According to PBEsol+D3(BJ), ZnGeSb2 [R3m, #160] has a cell volume per atom of 27.3 Å³ per atom.

At the PBEsol level, SnCoMnTi [F-43m, #216] shows an elastic stiffness constant C44 of 107.4 GPa, a Poisson's ratio (Hill) of 0.275, an aggregate compressional wave velocity V_P of 6.245 km/s, a transverse wave speed c_T in a polycrystalline solid of 3.478 km/s and a Θ_D (elastic) of 485.0 K.

At the PBEsol level, AlZrHf5As2 [Amm2, #38] shows a DOS within ~0.2 eV of E_F of 0.281 states/eV per atom.

At the MACE-MPA-0 (machine-learned potential) level, AlZnTi [P6_3/mmc, #194] (+2% [1-100] uniaxial strain, lateral dimensions fixed) shows a strain energy of 4.413 meV atom⁻¹ and a tension-positive uniaxial stress of 4.405 GPa.

According to BEEF-vdW, Cu2Ag7 [I4/mmm, #139] (remark: doubtful: it includes the strain energy of another functional's geometry) has a formation energy from the elements of 0.07 eV/atom.

According to PBEsol, GaSeO [P1, #1] (remark: without LO-TO splitting) has a highest Γ-point phonon frequency of 609 cm^-1.

At the r2SCAN level, Zn4IrMn [C2/m, #12] (+1.5% [100] uniaxial strain) shows a cell length a of 9.155 Å, a unit-cell edge length b of 4.221 Å, a c of 5.352 Å, a density of 10.20 g cm⁻³, an average nearest-neighbor distance ⟨d_NN⟩ of 2.504 Å and a shortest Mn–neighbor distance in the first coordination shell of 2.676 Å.

According to HSE06, PbMgCd4Se4Te2 [Pmm2, #25] (at 3 GPa) has a theoretical E_g of 1.60 eV.